DFT results

PBEsol run on L12 TiIr3 in Pm-3m, Cu substituting for Ir, 1 in 24 finished: substitutional energy = 0.84 eV
HSE06 run on monoclinic Al7Ag2Y3 in C2/m, Pb replacing Al (Pb_Al) (6-fold site), on 1 of 21 sublattice sites finished: substitutional energy = 1.13 eV
AM05 run on tetragonal PdCa3Ba in I4mm, Au replacing Pd (Au_Pd), on 1 of 5 sublattice sites (remark: doubtful: it includes the strain energy of another functional's geometry) finished: substitutional energy = -0.26 eV
HSE06 run on monoclinic VTi4Ge3 in C2/c, Mo replacing vanadium (Mo_V), on 1 of 4 sublattice sites finished: substitutional energy = 0.26 eV